Simulation summary

compound	symmetry	functional	result
HgIrCl6	C2	DFT-r2SCAN	average spin moment m_s per Ir site including the moments it induces 0.98 Bohr magnetons
FeRh3Al4	P4/mmm	DFT-r2SCAN	average spin moment m_s per Fe site including the moments it induces 1.21 Bohr magnetons
MgNi2IrO6	R3	DFT-r2SCAN	average spin moment m_s per Ir site including the moments it induces 2.06 Bohr magnetons
Nd3MnAlS7	P63	DFT-r2SCAN	average spin moment m_s per Mn site including the moments it induces 4.92 Bohr magnetons